Compound & Space group & Method & Remark & net magnetic moment μ [Bohr magnetons per atom] \\
\hline
strontium chromium hafnium oxide SrCrHf$_{7}$O$_{16}$ & No. 1 & PBE0 & the magnetic order is undecided & 0.2 \\
defect chalcopyrite mercury gallium telluride & No. 82 & DFT-HSE06 & - & 0.0 \\
ZnSiAsP & Cc & DFT-r2SCAN & - & 0.0 \\
nickel tin phosphide Ni$_{21}$Sn$_{2}$P$_{6}$ & No. 225 & DFT-r2SCAN & - & 0.0 \\
barium magnesium osmium oxide Ba$_{2}$MgOsO$_{6}$ & No. 225 & DFT-r2SCAN & - & 0.2 \\
orthoferrite TmFeO$_{3}$ & - & r2SCAN+U & 4f moments left out & 0.0 \\
Ga$_{2}$GeTe$_{4}$ & No. 82 & r2SCAN+rVV10 & - & 0.0 \\
Ba$_{3}$Fe$_{3}$Ge$_{2}$TaO$_{14}$ & No. 150 & DFT-HSE06 & the magnetic order is undecided & 0.2 \\
Mg2ZnO3 & Cmc21 & DFT-r2SCAN & - & 0.0 \\
Ta$_{2}$O$_{3}$(TeO$_{3}$)$_{2}$ & No. 14 & DFT-HSE06 & - & 0.0 \\
ScAsSe & No. 62 & DFT-r2SCAN & - & 0.0 \\
TlCdI$_{3}$ (thallium cadmium triiodide) & No. 62 & r2SCAN+rVV10 & - & 0.0 \\